Crystal; Case; Method; Remark; Result
wurtzite GaN doped with 16.7% In on the cation sites; single-domain (0001) epitaxial film, -3% biaxial strain, alloy modeled by one Ga40In8N48 SQS; DFT (PBEsol); not checked against measurements; "piezoelectric stress coefficient e33 0.51 C/m²; piezoelectric stress coefficient e31 -0.75 C/m²; piezoelectric stress coefficient e15 -0.48 C/m²; effective piezoelectric stress coefficient e31,f of a clamped film -0.89 C/m²"
gaseous Sn(iPr)(NMe2)3; name: tris(dimethylamido)(isopropyl)tin; binary-encounter-Bethe (BEB) theory on Hartree-Fock orbitals with an ωB97M-V threshold; not checked against measurements; "total electron impact ionisation cross-section at 50 eV 33.4 Å²; total electron impact ionisation cross-section at 70 eV 35.5 Å²; total electron impact ionisation cross-section at 100 eV 34.5 Å²; total electron impact ionisation cross-section at 200 eV 27.2 Å²; total electron impact ionisation cross-section at 500 eV 15.9 Å²; total electron impact ionisation cross-section at 1000 eV 9.61 Å²"
adsorbate-free Rh(111); "C atom (bonded to H, C and N, and to Rh of the surface; one of 2 alike) of intact adsorbed pyrrole, adsorbate coverage of 1.01 per nm²"; PBEsol ΔSCF on r2SCAN+rVV10 geometries; its lab check passed, but had no case like this; BE(C 1s) relative to the Fermi edge with single-line experimental calibration 285.38 eV
rhombohedral yttrium oxyfluoride; point defect Ga(Y); r2SCAN with HSE06 band edges; a further charge may be stable; "highest stable defect charge state 0.00 e; lowest stable net charge -2 e"
SiHCl3 on F-terminated monoclinic ZrO2(-111), 18.0 F per nm²; molecular adsorption, coverage 0.75 nm⁻²; ωB97M-V//r2SCAN+rVV10; "not checked against measurements; the surface is metastable, as it has a lower form"; adsorption energy E_ads (negative = exothermic) -0.51 eV
W(110)/a-HfO2/W(110); mean line of the regular O atoms 3 to 5.5 Å from the metal in the amorphous HfO2 in a stack; LAK ΔSCF on r2SCAN geometries; "one small model of the interface; the stack has a lower, rebuilt form; the oxide's binding energies are probably too high"; O 1s XPS peak position in binding energy (E_F = 0, calibrated to one measured peak) 530.71 eV
tetragonal (P42/nmc) ZrO2 with Y on 12.5% of the cation sites and compensating vacancies on 3.12% of the O sites; clamped to the polar phase's (111) plane at +2% biaxial strain, in its own lowest orientation, one quasi-random Zr28Y4O62 cell; r2SCAN meta-GGA; "not checked against measurements; the tetragonal cell is distorted, and is tetragonal only on average"; calculated VBM–CBM gap (counting any defect levels) 4.32 eV
an O vacancy near the interface of amorphous SiO2 on amorphous InGaZnO4 (model 2); 6.6 Å into the amorphous InGaZnO4 from interface 1, total charge +1, reaction: H in the O vacancy → the vacancy + H on a nearby anion; HISS + transition-state theory with a kT/h prefactor; "one path at one site in one model; not checked against measurements"; "log₁₀ of the forward reaction rate (s⁻¹) including zero-point energy at 125 °C -7.5; log₁₀ of the forward reaction rate (s⁻¹) including zero-point energy at 400 °C 1.0"
dissociative electron attachment to gas-phase Ir(O)H2 yielding IrH2⁻ + O; -; PBE0-D3(BJ)//ωB97X-D3(BJ); "not checked against measurements; a ground state's spin is unsure"; thermochemical threshold at 0 K 3.65 eV
2,2,6,6-tetramethyl-3,5-heptanedione (enol) adsorbed on bare W(110); coverage 0.67 per nm², intact; vdW-DF2; the same calculation in r2SCAN+rVV10 missed its lab check; adsorption energy E_ads (negative = exothermic) -1.22 eV
gas-phase dissociation SnMe3(NHMe)⁺ → SnMe2(NHMe) + CH3⁺; -; ωB97M-V//ωB97X-D3(BJ); not checked against measurements; E_diss at 0 K 5.15 eV
amorphous In-Ga-Zn oxide (In:Ga:Zn = 4:1:1); In atom (bonded to 5 O at 2.10 to 2.29 Å), defect-free, quenched sample 4; r2SCAN meta-GGA; "such values missed their lab check, which had only other elements; a learned potential made the glass"; "¹¹⁵In NQCC (C_Q) 222 MHz; asymmetry parameter η of the electric field gradient tensor 0.84"